{"formula": "BeRb2Se4Ti", "sg": "Fddd, No. 70", "xc": "r²SCAN+rVV10", "theoretical least direct gap [eV]": 1.90}
{"formula": "Ta2RhS6", "sg": "C2/m", "xc": "r²SCAN+rVV10", "electrons per atom (filled shells, Rh 4d)": 8.0, "band centre from the Fermi level (filled shells, Rh 4d) [eV]": -2.19, "electrons per atom (filled shells, Ta 5d)": 3.7, "electrons per atom (filled shells, S 3p)": 4.4, "band centre from the Fermi level (filled shells, S 3p) [eV]": -3.10}
{"formula": "BaLiTe3U", "sg": "Cmcm, No. 63", "xc": "r²SCAN+rVV10", "electrons per atom (filled shells, Ba 5p)": 6.0, "band centre from the Fermi level (filled shells, Ba 5p) [eV]": -14.34, "electrons per atom (filled shells, U 6d)": 2.1, "electrons per atom (filled shells, U 5f)": 3.2, "band centre from the Fermi level (filled shells, U 5f) [eV]": -0.36, "electrons per atom (filled shells, Te 5s)": 1.7}
{"formula": "Al2CuYb", "sg": "R-3m, No. 166", "xc": "r2SCAN meta-GGA", "mean Bader charge (Yb) [e]": 1.28, "mean Bader charge (Cu) [e]": -1.63, "mean Bader charge (Al) [e]": 0.18}
{"formula": "YPt2Al2", "sg": "P4/nmm", "xc": "r2SCAN meta-GGA", "mean Bader charge (Y) [e]": 1.82, "mean Bader charge (Pt) [e]": -2.78, "mean Bader charge (Al) [e]": 1.87}
{"formula": "Al3Au3Sr", "sg": "P2_1/m, No. 11", "xc": "r2SCAN meta-GGA", "states at the Fermi level [per eV per atom]": 0.36}
{"formula": "InZn", "sg": "P6_3/mmc, No. 194", "xc": "r2SCAN meta-GGA", "resistivity times mean free path along worst axis [×10⁻¹⁶ Ω m²]": 11.3}
{"formula": "Ba3CuO9Pu2", "sg": "C2/m, No. 12", "xc": "HSE06 hybrid DFT", "theoretical least direct gap [eV]": 2.70}
{"formula": "CuGe4La2Zn3", "sg": "P-4m2, No. 115", "xc": "r2SCAN meta-GGA", "remark": "metallic, and in good metals electrons carry most of the heat", "bulk over shear modulus": 1.94, "longitudinal sound speed [km/s]": 4.49, "transverse sound speed [km/s]": 2.48, "mean sound speed [km/s]": 2.77, "Debye temperature [K]": 307, "minimum lattice thermal conductivity [W/(m K)]": 0.73}
{"formula": "AlNOZn", "sg": "Pmc2_1, No. 26", "xc": "r²SCAN shifted to the HSE06 gap", "onset of direct absorption at 1 per μm [eV]": 3.91, "theoretical onset above band gap [eV]": 0.46, "onset of direct absorption at 10 per μm [eV]": 4.68, "direct absorption at 589 nm [per μm]": 0.00, "efficiency of an ideal solar cell 0.5 μm thick by direct absorption [%]": 0.1}
{"formula": "Rh7Si4Y3", "sg": "C2/m, No. 12", "xc": "r2SCAN meta-GGA", "mean Bader basin volume (Y) [Å³]": 13.6, "mean Bader basin volume (Rh) [Å³]": 18.9, "mean Bader basin volume (Si) [Å³]": 13.2}
{"formula": "GaLaPtSi", "sg": "Cmcm, No. 63", "xc": "r2SCAN meta-GGA", "elastic constant (C11) [GPa]": 182, "elastic constant (C12) [GPa]": 76.2, "elastic constant (C13) [GPa]": 54.2, "elastic constant (C22) [GPa]": 191, "elastic constant (C23) [GPa]": 77.3, "elastic constant (C33) [GPa]": 200}
{"formula": "O6PdSr2Y", "sg": "Fm-3m, No. 225", "xc": "HSE06 hybrid DFT", "theoretical band gap [eV]": 0.00}
{"formula": "Pb2S6TaTl3", "sg": "C2/m, No. 12", "xc": "r²SCAN+rVV10", "energy of formation [eV/atom]": -0.75}
{"formula": "La13Gd3O24", "sg": "C2", "xc": "r2SCAN meta-GGA", "effective density of valence states at 300 K [per cm³]": 4.8e+20, "distance to the next valence band of its spin [eV]": 0.00, "distance to the valence top of the other spin [eV]": 0.02}
{"formula": "Sc2PtSi3", "sg": "Fmmm", "xc": "r2SCAN meta-GGA", "electrons per atom (filled shells, Sc 3d)": 1.9, "band centre from the Fermi level (filled shells, Sc 3d) [eV]": -2.33, "electrons per atom (filled shells, Pt 5d)": 9.0, "band centre from the Fermi level (filled shells, Pt 5d) [eV]": -4.49, "electrons per atom (filled shells, Si 3p)": 3.1, "band centre from the Fermi level (filled shells, Si 3p) [eV]": -4.11}
{"formula": "Ba3Ir2Zn7", "sg": "I4/mmm", "xc": "r2SCAN meta-GGA", "wavelength (dip in reflectance) [nm]": 610, "reflectance (dip in reflectance) [%]": 30}
{"formula": "Fe2TaSi", "sg": "Cmcm", "xc": "r2SCAN meta-GGA", "energy of formation [eV/atom]": -0.32}
{"formula": "Cl7IrNa3", "sg": "Cm, No. 8", "xc": "r²SCAN+rVV10 shifted to the HSE06 gap", "refractive index at long wavelengths": 1.84, "electronic permittivity": 3.38, "refractive index at 589 nm": 2.20, "birefringence at long wavelengths": 0.179, "birefringence at 589 nm": 0.782, "onset of direct absorption at 1 per μm [eV]": 1.43}
{"formula": "Hg2Na", "sg": "P6/mmm, No. 191", "xc": "r2SCAN meta-GGA", "shear modulus [GPa]": 11.7, "Young's modulus [GPa]": 30.8, "Poisson ratio": 0.32, "density [g/cm³]": 9.67, "hydrostatic bulk modulus [GPa]": 28.0, "universal anisotropy index": 0.60, "expt.": "density = 9.96 g/cm³ (modified AlB2 type, X-ray density from lattice parameters)"}
{"formula": "Ba2GeTe3", "sg": "C2/c", "xc": "r²SCAN+rVV10", "gap slope with pressure [meV/GPa]": -43.6, "theoretical gap slope with log volume [eV]": 1.40, "theoretical least direct gap slope with log volume [eV]": 1.32, "hydrostatic bulk modulus [GPa]": 32.1}
{"formula": "Al5PdPtSr", "sg": "Imm2, No. 44", "xc": "r2SCAN meta-GGA", "width of hyperbolic range [eV]": 0.00, "mean interband ε2 from 800 to 2500 nm": 35}
{"formula": "C12H6N2S4", "sg": "P2_1/c, No. 14", "xc": "r²SCAN+rVV10", "mean electron mass [m_e]": 7.90}
{"formula": "C5H6N4", "sg": "P-1, No. 2", "xc": "r²SCAN+rVV10", "mean electron mass [m_e]": 2.80}
{"formula": "Li6NbO6Tl", "sg": "R-3m, No. 166", "xc": "r2SCAN meta-GGA", "energy of formation [eV/atom]": -2.19}
{"formula": "Ba2CeO6U", "sg": "C2/m, No. 12", "xc": "r²SCAN+U", "energy of formation [eV/atom]": -3.54}
{"formula": "BaLaSn", "sg": "I4/mmm, No. 139", "xc": "r2SCAN meta-GGA", "elastic constant (C11) [GPa]": 56.4, "elastic constant (C12) [GPa]": 14.1, "elastic constant (C13) [GPa]": 17.7, "elastic constant (C33) [GPa]": 62.2, "elastic constant (C44) [GPa]": 15.2, "elastic constant (C66) [GPa]": 23.4}
{"formula": "GeInNi2O6", "sg": "P1, No. 1", "xc": "r²SCAN+U", "field gradient Vzz (In) [×10²¹ V/m²]": 5.67, "field gradient's asymmetry (In)": 0.07, "quadrupole coupling size (In) [MHz]": 106, "highest NQR line (In) [MHz]": 17.6, "field gradient Vzz (Ge) [×10²¹ V/m²]": 4.28, "field gradient's asymmetry (Ge)": 0.38}
{"formula": "Hf3Mn2Zn", "sg": "P4/mmm, No. 123", "xc": "r2SCAN meta-GGA", "theoretical band gap with spin-orbit coupling [eV]": 0.00}
{"formula": "MnS4Y2", "sg": "Fd-3m, No. 227", "xc": "r²SCAN shifted to the HSE06 gap", "direct absorption at 589 nm [per μm]": 0.00, "efficiency of an ideal solar cell 0.5 μm thick by direct absorption [%]": 6.2}
{"formula": "SbSc3Te2", "sg": "C2/c, No. 15", "case": "recoil-free γ-ray resonance absorption by antimony-121", "xc": "r²SCAN+rVV10", "isomer shift against InSb (Sb) [mm/s]": 1.68, "quadrupole coupling (Sb) [mm/s]": 0.78, "field gradient Vzz (Sb) [×10²¹ V/m²]": -1.77, "field gradient's asymmetry (Sb)": 0.24}
{"formula": "Ag2CaGa6", "sg": "Immm, No. 71", "xc": "r2SCAN meta-GGA", "interband ε2 (3 eV)": 20, "interband ε2 (5 eV)": 4.5}